Calculated properties

[r2SCAN] P21/c monoclinic HfO2 with cation-site Sc (12.5%) and anion-site F (6.25%), relaxed lattice parameters and positions (zero stress), one Hf28Sc4O60F4 SQS, no configurational averaging: mean static permittivity (at fixed strain) = 16.9, lowest principal static permittivity (at fixed strain) = 14.4, middle principal static permittivity (at fixed strain) = 17.7, highest principal static permittivity (at fixed strain) = 18.5
[B3LYP-D4/C-PCM with no outer waters] [Ti(C10H12N2O8)(H2O)] (solvent: water), distorted pentagonal bipyramidal, singlet, ligand bound by 2 amine N and 4 carboxyl O; ligand, in any protonation state: ethylenediaminetetraacetate: shortest bond length from Ti to the ligand's carboxyl O = 1.914 Å, longest bond length from Ti to the ligand's carboxyl O = 1.999 Å, bond length from Ti to the ligand's amine N = 2.333 Å, bond length from Ti to water = 2.113 Å
[RPBE on rescaled rev-vdW-DF2 geometries] Mn-doped Cu(110) (one substitutional Mn in the topmost layer) (remark: the same calculation in rev-vdW-DF2 missed its lab check on pure metals): substitution energy (Mn taken from a free Mn atom, Cu returned to solid Cu) = -2.88 eV, segregation energy (from the like site 3.7 Å deep, negative if this site is favored) = 0.02 eV
[ωB97M(2) with measured sublimation enthalpies and rev-vdW-DF2's formation energy of the solid] the reaction Co(acac)2(g) + 2 SiH3Cl(g) → CoSi2(s) + 3 C2H2(g) + 4 CO(g) + 6 H2(g) + 2 HCl(g), acac: acetylacetonate (remark: the same calculation in ωB97M-V missed its lab check): reaction enthalpy at 298 K = 10.47 eV
[PBE0-D3(BJ)//ωB97X-D3(BJ)] gas-phase dissociative ionization e⁻ + V(NMe2)2 → V(NMe2) + NMe2⁺ + 2 e⁻ (remark: not checked against measurements; a ground state's spin is unsure; the ion is taken intact, though it has a lower isomer): thermochemical threshold energy at 0 K = 11.75 eV
[rev-vdW-DF2] CF4(ads) → CF3(ads) + F(ads) on the Rh(111) surface (remark: not checked against measurements): reaction energy (each species adsorbed separately) = -0.13 eV
[r2SCAN] Ga2O3 (amorphous), O atom (bonded to 3 Ga; 2.99 Å from the defect) at interstitial H (charge +1; as a hydroxyl; nearest metals Ga at 2.4 Å, Ga at 2.5 Å, Ga at 2.8 Å, Ga at 3.3 Å and Ga at 3.3 Å) (remark: such values missed their lab check; a learned potential made the glass; includes a lasting rearrangement of the glass): quadrupole coupling C_Q of ¹⁷O = 5.87 MHz, field-gradient asymmetry η = 0.54
[a collision-limit estimate on ωB97M(2)//PBE0-D3(BJ)] gas-phase reaction AgI → Ag + I (remark: not checked against measurements): log10 of an upper bound on the high-pressure rate constant in s⁻¹ (200 °C) = -11.8, log10 of an upper bound on the high-pressure rate constant in s⁻¹ (300 °C) = -7.3, log10 of an upper bound on the high-pressure rate constant in s⁻¹ (400 °C) = -4.1